Simulation summary

C₁₂H₈O₁₀P₂W₂ (No. 2) was studied in r2SCAN+rVV10, where its elastic constant (C45) equals -2.1 GPa, its elastic constant (C46) equals 2.1 GPa and its elastic constant (C56) equals -0.4 GPa.

Within r2SCAN meta-GGA, La₃RuAg (No. 2) is found to have an electrons per atom (filled shells, Ag 4d) of 9.8 and a band centre from the Fermi level (filled shells, Ag 4d) of -4.89 eV.

Nb₆Mo₅Pd (No. 71) was studied in r2SCAN meta-GGA, where its resistivity times mean free path along worst axis equals 15.5 ×10⁻¹⁶ Ω m².

Na₇PaO₆ (No. 146) was studied in r2SCAN meta-GGA, where its hole mass (in the ab plane) equals 5.5 m_e and its hole mass (along c) equals 3.5 m_e.

LaY₂Mg₂ (No. 63) was studied in r2SCAN meta-GGA, where its formation energy equals -0.07 eV/atom.

EuAg₂Si₂ (No. 139) was studied in r2SCAN meta-GGA, where its mean Bader basin volume (Eu) equals 19.3 Å³, its mean Bader basin volume (Ag) equals 19.6 Å³ and its mean Bader basin volume (Si) equals 19.2 Å³.

Ti₃AgN (No. 221) was studied in r2SCAN meta-GGA, where its electrons per atom (filled shells, Ti 3d) equals 2.8, its band centre from the Fermi level (filled shells, Ti 3d) equals -2.03 eV, its electrons per atom (filled shells, Ag 4d) equals 9.7, its band centre from the Fermi level (filled shells, Ag 4d) equals -5.33 eV, its electrons per atom (filled shells, N 2p) equals 4.2 and its band centre from the Fermi level (filled shells, N 2p) equals -5.49 eV.

strontium orthogermanate (Sr₂GeO₄) (No. 14) was studied in GW (G0W0 from r2SCAN), where its calculated band gap equals 6.50 eV.

Within r2SCAN+SOC, K₃NaHf₂S₆ (No. 12) is found to have a valence split off energy of 0.17 eV, a valence spin splitting of 0.00 meV, a valence spin splitting coefficient α of 0.00 eV Å, a conduction spin splitting of 0.00 meV and a conduction spin splitting coefficient α of 0.00 eV Å.

LaAg₅Se₄ (No. 71) was studied in r2SCAN meta-GGA, where its reflectance (450 nm) equals 32 %, its reflectance (550 nm) equals 29 %, its reflectance (633 nm) equals 28 % and its reflectance (650 nm) equals 28 %.

Within r2SCAN meta-GGA, TaNiRhPt (I-4m2) is found to have an electrons per atom (filled shells, Ta 5d) of 3.8, a band centre from the Fermi level (filled shells, Ta 5d) of -3.29 eV, an electrons per atom (filled shells, Ni 3d) of 8.8, a band centre from the Fermi level (filled shells, Ni 3d) of -1.60 eV, an electrons per atom (filled shells, Rh 4d) of 8.3 and a band centre from the Fermi level (filled shells, Rh 4d) of -2.87 eV.

Within r2SCAN meta-GGA, NiPd₁₂Pt₃ (No. 123) is found to have an electrons per atom (filled shells, Ni 3d) of 8.6, a band centre from the Fermi level (filled shells, Ni 3d) of -2.06 eV, an electrons per atom (filled shells, Pd 4d) of 9.2, a band centre from the Fermi level (filled shells, Pd 4d) of -2.74 eV, an electrons per atom (filled shells, Pt 5d) of 9.0 and a band centre from the Fermi level (filled shells, Pt 5d) of -2.96 eV.